Computed values

SnSi5C6 [Pm], -0.75% biaxial strain in the (001) plane | GFN1-xTB (tight binding) | average volume per atom: 11.4 Å³/atom
LuAlO3 [#194] | DFT (PBEsol) | average volume per atom: 11.3 Å³/atom